r²SCAN gives silicon (space group Fd-3m, no. 227) (under (001)[110] shear, all other stress components relaxed) a lowest phonon frequency (over a small supercell's wavevectors without the translations, negative if imaginary, at 24.5% shear strain) of 3.57 THz.
r²SCAN gives titanium nitride (space group Fm-3m, no. 225) (biaxial tension, ε_xx = ε_yy, σ_zz = 0, z ⊥ (100)) a lowest phonon frequency (over a small supercell's wavevectors without the translations, negative if imaginary, at 4% biaxial strain) of 2.14 THz.